Simulation summary

Crystal  Symmetry  System  Theory  Remark  Result
metallic rhodium  Fm-3m  substitutional nickel atom  r²SCAN  the same calculation in PBEsol missed its lab check  trace of the relaxation volume tensor -2.3 Å³; dE_f/dε for biaxial strain in the (111) plane, tension positive 59 meV/%; formation energy change per unit tensile strain under [100] uniaxial stress 16 meV/%
C dangling bond (backed by three Si) near the interface of nitrided SiO2 on 4H-SiC(11-20)  -  0.7 Å into the 4H-SiC from interface 2, total charge 0, reaction: C• + H2 → C-H + H  HSE06  one path at one site in one model; this method missed its lab check  energy of the initial state with respect to the neutral dangling bond plus free H2 0.06 eV; apparent activation energy relative to the separated neutral dangling bond and gas-phase H2 0.62 eV; relative energy of the final state (zero: separated neutral dangling bond and H2 gas molecule) 0.11 eV; E(separated products) − E(separated reactants) 0.07 eV
amorphous SiO2 surface carrying 4.1 × 10¹⁴ OH/cm²  -  band of the Si-O stretch of OH bonded to Si (mixed with the motion of the slab's own bonds; the higher in wavenumber of 2 such; 2 modes per cell) at the reacting site before the step O-H* + O-Hf(C5H5)(NMe2)2* → (O)2Hf(C5H5)(NMe2)* + HNMe2 (earlier: HfCp(NMe2)3 binds at O-H and loses NMe2 as HNMe2), 1.5 nm² supercell  PBEsol  such values missed their lab check in r2SCAN+rVV10; one small patch, and a learned potential made the glass  intensity-weighted band centre (harmonic) 989 cm-1
bare Cu(111) surface  -  reaction [C5H4N]* + Hf(NEtMe)4 → NEtMe* + [C5H4N]Hf(NEtMe)3* (Hf(NEtMe)4 = tetrakis(ethylmethylamido)hafnium) at a full inhibitor layer of pyridine (bound by pyridine → C5H4N* + ½ H2; 4.7 per nm²), 1.48 nm² supercell, gas pressure 10 Pa  transition-state theory on rev-vdW-DF2//r²SCAN+rVV10  not checked against measurements; a surface atom is drawn up, over an unknown barrier; from a constrained structure, not a true saddle; with estimated vibrations  log10 of the surface reaction rate constant relative to the adsorbed state, k in s⁻¹, T = 250 °C -23.1
a-InZnO (In:Zn = 5:1)  -  O atom (bonded to 2 In and 1 Zn; 3.96 Å from the defect) at interstitial H (charge +1; as a hydroxyl; nearest metals In at 2.5 Å, In at 2.6 Å, In at 2.7 Å, In at 2.9 Å and In at 3.0 Å)  HSE06 on r²SCAN geometries  such values missed their lab check; a learned potential made the glass; the sign means little, as η is near 1  ¹⁷O quadrupolar coupling constant C_Q 4.46 MHz
(CH3)3CNH2* on PF3-precovered Mo(110), 3.6 PF3 nm⁻²  -  1.12 nm² surface supercell  rev-vdW-DF2  -  Bader charge on the adsorbate (net) 0.14 e; adsorption-induced work function shift Δφ -0.63 eV; ω_max of the adsorbate (harmonic) 3369 cm-1
indium gallium zinc oxide  P2/m  technetium incorporated on the gallium sublattice, cation-ordered cell, minimum-energy defect configuration for every charge state  DD-r²SCAN  the supercell may bias an open shell's anisotropy; not checked against measurements  lowest principal value of the force dipole tensor at defect charge q = +2, Fermi level at the top of the valence band (positive when it dilates the crystal) 4.7 eV; intermediate principal double-force moment of the defect (elastic dipole, positive = expansive), charge +2, Fermi level at the top of the valence band 8.1 eV; largest elastic dipole eigenvalue at charge +2, Fermi energy at the valence-band maximum (positive if the lattice expands) 16.5 eV
H/Ge(100)-(2×1) at 1 ML coverage (one H on each dimerized Ge)  -  band of the Ge-H stretch of GeH bonded to three Ge (2 modes per cell) at the reacting site after the step Ge-H* + MoO2Cl2 → Ge-MoO2Cl* + HCl, 1.3 nm² supercell  rev-vdW-DF2  not checked against measurements; the product may have lower forms  IR band intensity per simulation cell (electric field along the surface normal) 20 km/mol
interstitial H near the a-HfO2/a-InGa3Zn2O8 interface  -  0.2 Å deep in the amorphous InGa3Zn2O8 measured from interface #1, number of bonds: 1 to O for charge +1 e, 1 to Hf and 1 to Zn for charge -1 e  HSE06  one site in one model  net spin magnetic moment in charge state 0 1 μ_B; nearest-neighbour distance of the H atom (H–Zn), q = 0 1.862 Å; Q(H) from IAO analysis, charge state 0 -0.05 e; Hirshfeld spin population of the most spin-polarized atom, H, charge state 0 0.52 μ_B
wolfram  Im-3m  free-standing (110) nanofilm (thickness 1.35 nm), 6-atomic-layer-thick film  RPBE on rescaled r²SCAN geometries  this method missed its lab check on elements' work functions  Φ 4.66 eV
amorphous In-Ga-Zn oxide (In:Ga:Zn = 1:3:2)  -  hydroxyl's O at an O vacancy holding two H (charge +2)  r²SCAN ΔSCF  a learned potential made the glass; some sites include a lasting rearrangement of the glass  dispersion (1 s.d.) of oxygen 1s core-level shifts among 6 sites 0.54 eV
the gas-phase reaction Si(NHMe)(NMe2)3 → SiH(NMe2)3 + HN=CH2  -  -  r²SCAN-D4//PBE0-D3(BJ)  not checked against measurements  single-step enthalpy barrier at 298 K 311.9 kJ mol⁻¹
abstraction SnCl2(g) + H(g) → SnCl(g) + HCl(g)  -  -  transition-state theory with Eckart tunneling on r²SCAN-D4//ωB97X-D3(BJ)  overstated, as the saddle lies below the reactants  log10 k_HPL at 100 °C (k in cm³/molecule/s) -8.7; log10 k_HPL at 200 °C (k in cm³/molecule/s) -8.6; log10 k_HPL at 300 °C (k in cm³/molecule/s) -8.7; log10 k_HPL at 400 °C (k in cm³/molecule/s) -8.7
molybdenum borosilicide T2 phase  -  structure optimized with r2SCAN  LAK + Boltzmann transport with a constant mean free path  the same calculation in r2SCAN missed its lab check  low-field ordinary Hall constant at 295 K for a field applied along the a direction (positive if hole-like) -0.063 ×10⁻¹⁰ m³/C; low-field ordinary Hall coefficient RH at 295 K for B ∥ c -0.899 ×10⁻¹⁰ m³/C; directional mean of the ordinary Hall coefficient for ωcτ ≪ 1 at 295 K (RH < 0 for electrons) -0.342 ×10⁻¹⁰ m³/C
phosphosilicate glass with one P to eight Si (modelled as Si32P4O74)  -  reaction P=O + HF → P(F)-OH of one molecule with one P=O bond, at one 1.46 Å bond picked for a low transition state, with the attacked P bonded to 4 O, and the double bond's O to 1 P, before the molecule comes  r²SCAN+rVV10  the glass is a bond-switching model  net Bader charge of the phosphorus atom under attack 3.77 e; q_Bader(double-bond O) -1.48 e
scandium trialuminide  Pm-3m  Au impurity, rich limits from the elemental reference phases or the onset of spontaneous vacancy formation, neglecting secondary compound phases  optB86b-vdW on r²SCAN geometries  the same calculation in r2SCAN missed its lab check  equilibrium Ea for Al-vacancy-assisted diffusion from the ground-state site, Al-rich 2.61 eV; Sc-rich equilibrium activation enthalpy of diffusion via V_Al, with its most stable site as the zero of energy 1.97 eV